Calculated properties

Crystal  Space group  System  Method  Remark  Result
orthorhombic K2UOS3  Immm, no. 71  -  r2SCAN+rVV10 shifted to the HSE06 gap  -  direct optical absorption coefficient α at λ = 589 nm 13 per μm
MgAl2GeN4  I-42m  -  r2SCAN  signs depend on the cell's orientation  electronic contribution to the Pockels coefficient r63 0.37 pm/V; electronic contribution to the Pockels coefficient r41 0.35 pm/V
orthorhombic MoNi5Pt6  Cmmm, no. 65  -  r2SCAN + SOC  -  μ_orb of Mo (spins ∥ b) -0.029 μB; orbital magnetic moment of molybdenum with spins along the a axis -0.024 μB
orthorhombic Na2S5 (110) on top of orthorhombic BiInO3 (100)  -  -  r2SCAN+rVV10 with HSE06 band edges  -  Ec(Na2S5) - Ec(BiInO3) 0.06 eV
rhombohedral CaLaNi17  R3m, no. 160  -  r2SCAN + SOC  -  orbital magnetic moment of lanthanum with spins along c -0.011 μB; orbital magnetic moment of lanthanum with spins along the a axis -0.010 μB
CuNiSe2  P-1  -  r2SCAN  -  elastic constant C23 25.3 GPa
tetragonal LaOs4B4  P42/n, no. 86  189Os Mössbauer spectrum  r2SCAN  -  δ(Os) relative to the ¹⁸⁹Ir source -0.16 mm/s; e²qQ for Os 11.59 mm/s; EFG Vzz (Os) 16.3 ×10²¹ V/m²; Os-site field-gradient asymmetry parameter 0.86
amorphous Ga16Se84  -  -  r2SCAN with HSE06's shift  -  calculated Tauc-plot optical bandgap 1.437 eV